Simulation summary

| Compound | System | Theory | Remark | Quadrupole coupling C_Q of ¹¹⁵In [MHz] | Field-gradient asymmetry η |
|---|---|---|---|---|---|
| amorphous InGaZnO4 (cooled at 270 K/ps) | In atom (bonded to 5 O and 1 H; to 5 O without the defect; 1.94 Å from the defect) at interstitial H (charge -1; as H on metal; nearest metals Zn at 1.7 Å, In at 1.9 Å, Ga at 2.9 Å, In at 3.1 Å and Ga at 3.5 Å) | r2SCAN | such values missed their lab check, which had only other elements; a learned potential made the glass; usually not the lowest form at this charge; includes a lasting rearrangement of the glass | 115 | 0.74 |